Computed values

## α-Al2O3 (R-3c), Ca on Al's site next to interstitial Cu, charge +2, spin 1, about C1 symmetry, nucleus: O with 4 Al at 1.90 to 2.13 Å and 1 Cu at 1.92 Å, 1.92 Å from the atom with the most spin
r2SCAN on HSE06 geometries results
remark: the sign means little, as η is near 1
oxygen-17 quadrupole coupling constant (QCC): -3.38 MHz

## HfO2 (Pca21), Y on Hf's site next to interstitial H, charge +1, spin 1/2, about C1 symmetry, nucleus: O with 3 Hf at 2.06 to 2.31 Å and 1 O at 2.36 Å, 2.36 Å from the atom with the most spin
r2SCAN on HSE06 geometries results
remark: the electron may be partly the host's own
oxygen-17 quadrupole coupling constant (QCC): -4.62 MHz
atomic spin population (Voronoi partitioning): 0.307 electrons